Simulation summary

PtSi$_2$Y (#71) by DFT (r2SCAN) → unscreened Drude plasma energy 3.27 eV, minimum unscreened ħω_p over polarizations 2.46 eV, lowest plasmon excitation energy 17.47 eV, solar absorptance α$_s$ (opaque) 51 %, VLT (10 nm film) 26 %, width of the hyperbolic region 0.00 eV
Ga$_3$SiY$_2$ (#25) by DFT (r2SCAN) → unscreened Drude plasma energy 4.09 eV, minimum unscreened ħω_p over polarizations 3.69 eV, lowest plasmon excitation energy 14.59 eV, solar absorptance α$_s$ (opaque) 47 %, VLT (10 nm film) 19 %, width of the hyperbolic region 0.00 eV
LaPdSn$_4$ (#63) by DFT (r2SCAN) → unscreened Drude plasma energy 4.45 eV, minimum unscreened ħω_p over polarizations 2.69 eV, lowest plasmon excitation energy 13.41 eV, plasmonic quality factor −ε$_1$/ε$_2$ at 633 nm 0.28, solar absorptance α$_s$ (opaque) 34 %, VLT (10 nm film) 18 %
Hg$_3$Yb (#194) by DFT (r2SCAN) → unscreened Drude plasma energy 5.41 eV, lowest plasmon excitation energy 9.47 eV, plasmonic quality factor −ε$_1$/ε$_2$ at 633 nm 0.56, solar absorptance α$_s$ (opaque) 24 %, VLT (10 nm film) 25 %, width of the hyperbolic region 0.00 eV
Cu$_3$Ni (#10) by DFT (r2SCAN) → unscreened Drude plasma energy 6.39 eV, minimum unscreened ħω_p over polarizations 6.17 eV, plasmonic quality factor −ε$_1$/ε$_2$ at 633 nm 0.72, solar absorptance α$_s$ (opaque) 29 %, VLT (10 nm film) 27 %, width of the hyperbolic region 0.00 eV
C$_3$N$_2$OZr$_6$ (#12) by DFT (r2SCAN) → unscreened Drude plasma energy 4.97 eV, minimum unscreened ħω_p over polarizations 4.21 eV, lowest plasmon excitation energy 16.29 eV, plasmonic quality factor −ε$_1$/ε$_2$ at 633 nm 1.2, solar absorptance α$_s$ (opaque) 38 %, VLT (10 nm film) 65 %
AuCuMgPd (#47) by DFT (r2SCAN) → unscreened Drude plasma energy 5.82 eV, minimum unscreened ħω_p over polarizations 4.73 eV, plasmonic quality factor −ε$_1$/ε$_2$ at 633 nm 0.90, solar absorptance α$_s$ (opaque) 32 %, VLT (10 nm film) 32 %, width of the hyperbolic region 0.00 eV
Pd3ScO6 (Cmmm) by DFT (r2SCAN) → unscreened Drude plasma energy 1.86 eV, minimum unscreened ħω_p over polarizations 0.97 eV, lowest plasmon excitation energy 8.43 eV, solar absorptance α$_s$ (opaque) 65 %, VLT (10 nm film) 35 %, width of the hyperbolic region 0.11 eV
BSe$_4$Y$_5$ (#87) by DFT (r2SCAN) → unscreened Drude plasma energy 3.82 eV, minimum unscreened ħω_p over polarizations 3.63 eV, lowest plasmon excitation energy 16.60 eV, solar absorptance α$_s$ (opaque) 62 %, VLT (10 nm film) 62 %, width of the hyperbolic region 0.00 eV
Ca$_2$Ge$_3$Rh$_4$Zn (#115) by DFT (r2SCAN) → unscreened Drude plasma energy 3.96 eV, minimum unscreened ħω_p over polarizations 3.33 eV, lowest plasmon excitation energy 14.01 eV, plasmonic quality factor −ε$_1$/ε$_2$ at 633 nm 0.31, solar absorptance α$_s$ (opaque) 39 %, VLT (10 nm film) 28 %
Cu$_6$Mg$_6$Y (#71) by DFT (r2SCAN) → unscreened Drude plasma energy 4.71 eV, minimum unscreened ħω_p over polarizations 4.27 eV, lowest plasmon excitation energy 11.90 eV, plasmonic quality factor −ε$_1$/ε$_2$ at 633 nm 1.7, solar absorptance α$_s$ (opaque) 23 %, VLT (10 nm film) 41 %
AlScZn$_2$ (#123) by DFT (r2SCAN) → unscreened Drude plasma energy 6.26 eV, minimum unscreened ħω_p over polarizations 6.01 eV, lowest plasmon excitation energy 14.17 eV, plasmonic quality factor −ε$_1$/ε$_2$ at 633 nm 0.16, solar absorptance α$_s$ (opaque) 37 %, VLT (10 nm film) 28 %
GaNb$_2$Ta (#123) by DFT (r2SCAN) → unscreened Drude plasma energy 3.81 eV, minimum unscreened ħω_p over polarizations 3.58 eV, lowest plasmon excitation energy 19.78 eV, plasmonic quality factor −ε$_1$/ε$_2$ at 633 nm 0.11, solar absorptance α$_s$ (opaque) 39 %, VLT (10 nm film) 18 %
Ba$_2$Ge$_3$In$_6$ (#189) by DFT (r2SCAN) → unscreened Drude plasma energy 3.58 eV, lowest plasmon excitation energy 11.09 eV, plasmonic quality factor −ε$_1$/ε$_2$ at 633 nm 0.23, solar absorptance α$_s$ (opaque) 37 %, VLT (10 nm film) 17 %, width of the hyperbolic region 0.00 eV
CuNi (#187) by DFT (r2SCAN) → unscreened Drude plasma energy 5.70 eV, minimum unscreened ħω_p over polarizations 5.06 eV, lowest plasmon excitation energy 13.06 eV, plasmonic quality factor −ε$_1$/ε$_2$ at 633 nm 0.48, solar absorptance α$_s$ (opaque) 32 %, VLT (10 nm film) 22 %
TiNb2AuN (P4/mmm) by DFT (r2SCAN) → unscreened Drude plasma energy 2.83 eV, minimum unscreened ħω_p over polarizations 2.62 eV, lowest plasmon excitation energy 13.41 eV, solar absorptance α$_s$ (opaque) 41 %, VLT (10 nm film) 18 %, width of the hyperbolic region 0.00 eV